Q: What does r²SCAN give for Heusler Fe2TiGe (T/K = 300)?
A: The lattice thermal conductivity is 45 W/m-K, the lattice thermal conductivity without isotope scattering is 58 W/m-K, the phonon thermal conductivity for a grain size of 100 nm is 29 W/m-K, the thermal diffusivity due to phonons is 14 mm²/s, the ρc_v is 3.10 MJ/(m³ K) and the anharmonic phonon linewidth as a percentage of phonon frequency (weighted by heat capacity) is 0.17.

Q: What does r²SCAN+SOC give for ZnIn2Se3S (space group No. 1)?
A: The number density of carriers of each sign without doping at 900 K is 2.5e+15 per cm³.

Q: What does r²SCAN give for LaMg2ZnP3 (space group No. 194) (T/K = 300)?
A: The cutoff frequency for 50% of the phonon heat transport in 100 nm grains is 84 1/cm and the cutoff frequency for 90% of the phonon heat transport in 100 nm grains is 186 1/cm.

Q: What does HSE06+SOC give for electrons in Ta3Sb(PO4)6 (space group R3) (remark: The electrons are so heavy that they may hop rather than move in bands, which the calculation assumes)?
A: The Seebeck coefficient (1e+18 cm⁻³ doping, 900 K) is -774 μV/K, the Seebeck coefficient (1e+19 cm⁻³ doping, 900 K) is -575 μV/K, the Seebeck coefficient (1e+20 cm⁻³ doping, 900 K) is -376 μV/K and the Seebeck coefficient (1e+21 cm⁻³ doping, 900 K) is -173 μV/K.

Q: What does r²SCAN+rVV10 give for Ba3AlP3 (space group Cmce) (at 300 K)?
A: The lattice contribution to the thermal conductivity parallel to a is 1.4 W/m-K, the κ_lat (b axis) is 1.6 W/m-K and the lattice thermal conductivity along the c axis is 1.6 W/m-K.

Q: What does r²SCAN give for Ba5(BO3)3F (space group Pnma)?
A: The rms vibrational amplitude of O in the a direction at 298 K is 0.117 Å, the RMS atomic displacement (O, b axis, 298 K) is 0.126 Å, the root-mean-square displacement of oxygen along the c axis at 298 K is 0.107 Å, the rms vibrational amplitude of F in the a direction at 298 K is 0.170 Å, the RMS atomic displacement (F, b axis, 298 K) is 0.141 Å and the root-mean-square displacement of fluorine along the c axis at 298 K is 0.115 Å.

Task: estimate the r²SCAN result for La13Gd3O24 (space group No. 5).
Answer: E_hull 10 meV per atom, E_coh 6.96 eV atom⁻¹ and crystallographic density Dx 6.18 g/cm3

Q: What does r²SCAN give for BaBe2N2 (space group No. 140) (T/K = 300)?
A: The lattice thermal conductivity is 13 W/m-K, the lattice thermal conductivity without isotope scattering is 13 W/m-K, the phonon thermal conductivity for a grain size of 100 nm is 10 W/m-K, the thermal diffusivity due to phonons is 6.7 mm²/s, the ρc_v is 1.97 MJ/(m³ K) and the anharmonic phonon linewidth as a percentage of phonon frequency (weighted by heat capacity) is 1.6.

Task: estimate the r²SCAN result for LaPdSb2 (space group P4/nmm).
Answer: ħω_p,a 4.4 eV and c-axis plasma frequency 1.8 eV

Task: estimate the r²SCAN+SOC result for CB electrons in Ag2ZnIn2S5 (space group No. 8) (remark: The undoped crystal's own electrons and holes change the coefficient by 10 μV/K or more up to 10¹⁸ per cm³ at 900 K, and the second set's often at heavier doping and lower temperature too. Those values hang on the gap, and on giving electrons and holes the same relaxation time. r2SCAN usually makes a gap too narrow. HSE06 gives these bands a gap of 1.25 eV).
Answer: Seebeck coefficient (1e+18 cm⁻³ doping, 300 K) -252 μV/K, Seebeck coefficient (1e+19 cm⁻³ doping, 300 K) -95 μV/K and Seebeck coefficient (1e+20 cm⁻³ doping, 300 K) -27 μV/K

Task: estimate the r²SCAN and r²SCAN+rVV10 result for PbO (space group Pnma).
Answer: ε∞ 6.65, ε_ion 28.1, refractive index (RI) 2.58, Δn 0.234, reflectivity below the band gap 0.195 and electronic dipole polarizability 5.86 Å³ per formula unit
Experimentally, PbO (litharge, P4/nmm) has a refractive index of 2.665. Experimentally, PbO (phase not stated) has a size of the birefringence of 0.13.

Task: estimate the r²SCAN+rVV10 result for Ba4HfS6 (space group No. 167).
Answer: √⟨u²⟩ per Cartesian component for Ba at 0 K 0.040 Å, √⟨u²⟩ per Cartesian component for Hf at 0 K 0.033 Å and √⟨u²⟩ per Cartesian component for S at 0 K 0.054 Å

Task: estimate the r²SCAN result for Ni2Zn3Ge (space group No. 227).
Answer: unscreened plasma frequency 4.8 eV, Fermi-surface rms of the electron group velocity 0.62 ×10⁶ m/s, D(EF) including both spins 0.31 per eV per atom, total e–ph coupling constant 0.33, transport EPC parameter 0.34 and energy below which phonons contribute 50% of the transport coupling constant λtr 15 meV

Task: estimate the r²SCAN result for Nb2B3 (space group Cmcm).
Answer: total e–ph coupling constant 0.41, proportion of the total e-ph coupling strength λ carried by the three lowest-lying branches 21 %, Tc 0.80 K, anisotropic superconducting transition temperature 0.95 K, superconducting transition temperature from the McMillan formula 0.93 K and Allen–Dynes Tc 0.94 K

Q: What does r²SCAN give for Ti3Nb2C4 (space group No. 12)?
A: The distance between the nearest titanium and carbon atoms is 2.10 Å and the distance between the nearest niobium and carbon atoms is 2.12 Å.

Q: What does r²SCAN give for RbNa2NbO4 (space group No. 121) (remark: without LO-TO splitting)?
A: The highest-frequency Γ mode without LO–TO splitting is 809 1/cm.